First-principles data

| Crystal | Space group | Case | Theory | Remark | Result |
|---|---|---|---|---|---|
| GeSb4Se7 | P-3m1 | - | M06-2X | doubtful | computed width of the largest electronic gap close to EF 2.356 eV; computed energy separation between the highest filled and lowest empty states 2.356 eV |
| InGaSe2 | P3m1 | sheet, 2 layers | r2SCAN+D3(BJ) | - | CBM depth below vacuum 4.46 eV |
| PtNi3Cu2Al4 | P3m1 | - | EAM (force field) | - | c44 22.07 GPa; ν_VRH 0.403; longitudinal sound speed in the polycrystalline material 4.138 km/s; transverse acoustic velocity vT in polycrystalline form 1.671 km/s; Debye temperature from elastic constants 229.3 K |
| Na6AsBi | P-6m2 | (11-20)-oriented surface, 7.9 Å thick film | PBEsol | - | surface energy σ 0.41 J/m2 |
| Ni3In | Pm-3m | Pt-on-Ni substitution, 1/24 substitution | optPBE-vdW | - | electronic density of states near the Fermi level (within about 0.4 eV) 1.116 states/eV per atom; spin polarization around the Fermi energy -25.25 %; net μ_spin per cell 5.202 μ_B; maximum local spin moment 0.249 μ_B |
| vanadium(IV) oxide (VO2) | P-1 | - | PBEsol | - | electronic density of states near the Fermi level (within about 0.4 eV) 0.450 states/eV per atom; spin polarization around the Fermi energy 79.62 %; maximum local spin moment 1.242 μ_B |
| NbW8 | - | (100)-oriented film, film thickness ~10 Å | vdW-DF-C09 | - | electronic density of states near the Fermi level (within about 0.2 eV) 0.727 states/eV per atom |
| Ba2ScO4 | I4/mmm | (001)-oriented surface, 19.8 Å thick film | LDA | doubtful: it includes the strain energy of another functional's geometry | surface energy σ 0.63 J/m2 |
| Mg2AgGaSeS3 | Cm | - | r2SCAN | - | reciprocal of the direction-averaged inverse hole effective mass 2.261 m_0; median of the energy distribution of optical transitions 6.771 eV; ΔE_mix vs. I-42m Mg2AgGaS4 and I-42m Mg2AgGaSe4 3.649 meV/atom |
| B2 HfRu | Pm-3m | (110) surface, 4.5 Å film | r2SCAN | doubtful | work function Φ 4.22 eV |
| Ca4PdAg | P4/mcc | (101)-oriented surface, 9.5 Å thick film | HISS | doubtful: it includes the strain energy of another functional's geometry | surface energy σ 0.53 J/m2 |
| Ag2Au3Sn | C2 | - | PBEsol | - | formation energy from the elements -0.08 eV atom⁻¹ |
| IrRh8 | I4/mmm | (001)-oriented surface, 7.6 Å thick film | HSE06 | - | work function Φ 5.30 eV |
| ZrCrB | P4/nmm | (001)-oriented surface, 13.4 Å thick film | LDA | - | surface energy σ 2.04 J/m2 |
| Nb4AlB | P4/mcc | neutral N interstitial defect, 24-site supercell, all Δμ = 0 relative to the elemental phases | r2SCAN | - | defect formation enthalpy ΔHf -0.91 eV |
| Ni3Cu2Al | P-3 | neutral missing Al atom, supercell of 36 atoms | r2SCAN+rVV10 | - | electronic density of states near the Fermi level (within about 0.4 eV) 0.750 states/eV per atom; spin polarization around the Fermi energy -41.47 %; net μ_spin per cell 5.24 μ_B; maximum local spin moment 0.439 μ_B |
| In3GaP3Sb | Amm2 | (010)-oriented surface, 8.4 Å thick film | PBEsol | - | surface energy σ 0.69 J/m2 |
| Sr4Zn | I4/m | (101)-oriented surface, 7.5 Å thick film | r2SCAN | - | work function Φ 2.49 eV |
| TiCoSn | Pnma | Zn-on-Sn substitution, 1/8 substitution | PBEsol | doubtful: the average over energy may be far from the value at the Fermi level itself, and can even change the other way | electronic density of states near the Fermi level (within about 0.4 eV) 0.588 states/eV per atom |
| Sr2Mg5Si3 | P4mm | neutral Si-on-Mg antisite (8-fold site), 30-atom cell | r2SCAN+D3(BJ)-ATM | - | electronic density of states near the Fermi level (within about 0.4 eV) 0.236 states/eV per atom |
| CdIn2GeAs4 | I-42m | (100) surface, 15.1 Å film | MACE-MPA-0+D3(BJ) (machine-learned potential) | - | surface energy σ 0.96 J/m2 |
| InGa3ScAlN6 | R3 | - | PBEsol | - | electron band mass 0.20 m_0 |
| Ba2VS4 | P2_1/m | - | PET-OMat-S (machine-learned potential) | - | formation energy from the elements -1.60 eV atom⁻¹ |
| Zr2CoS4 | Cm | (010)-oriented surface, 8.9 Å thick film | PBEsol | - | work function Φ 4.51 eV |